Computed values

- cubic Au1 Bi1 Pt6 (Fm-3m): DFT (LDA) DOS within ~0.2 eV of EF 0.877 states/eV per atom
- orthorhombic Cu2 V1 (Immm): WC DOS within ~0.2 eV of EF 0.668 states/eV per atom, Fermi-surface average of vF 2.612 10⁵ m/s